| Crystal | Space group | System | Functional | Remark | E_vac − EF [eV] |
|---|---|---|---|---|---|
| Cs₂GeCS (112̄0) | P6̄m2, no. 187 | d_slab = 5.3 Å | PBE+D3(BJ) | - | 3.62 |
| Ca-Mg-Pt-Pd compound Ca₂MgPtPd | Imm2, no. 44 | (100) face, d_slab = 6.5 Å | PBE | - | 3.52 |
| L12 ScIr₃ (111) | - | d_slab = 4.5 Å | PBEsol | - | 4.41 |
| B2 YCu (110) | - | d_slab = 12.3 Å | PBE | - | 3.25 |
| Sc-Pt-Zn compound Sc₂PtZn | - | slab model of the (110) surface, around 9 angstroms thick, outermost scandium swapped out for magnesium | PBEsol | - | 3.93 |
| Mo₂Co₂NiSi₄ (molybdenum cobalt nickel silicide) | P3m1, no. 156 | (112̄0) face, d_slab = 5.6 Å | PBEsol | - | 4.58 |
| L10 AuCu | P4/mmm | (110) surface, 4.0 Å film | PBE | - | 5.01 |
| Hf2S2SeTe | Pm | sheet, 2 layers | PBE+D3(BJ) | doubtful | 4.94 |
| TaSiAs (100) | P4/nmm, no. 129 | d_slab = 3.5 Å | LDA | - | 5.03 |
| NbW | Cmme | (010) surface, 9.1 Å film | PBE | - | 4.78 |
| CeAsS (100) | P4/nmm, no. 129 | d_slab = 3.9 Å | r²SCAN | - | 4.60 |
| ordered TaAs₀.₅P₀.₅ | - | slab model of the (112̄0) surface, around 10 angstroms thick, outermost arsenic swapped out for silicon | PBEsol | - | 4.33 |